F₄IK (Fmmm), Te dopant on an I site, substituted fraction x = 1/4 by DFT (PBEsol) => net spin magnetisation per cell 1 μB, max. atomic spin moment ms 0.384 μB
L11 NiCu (R-3m), (10-10) surface, 3.6 Å film by MACE-MPA-0 (machine-learned potential) => surface energy γ 1.8 J/m²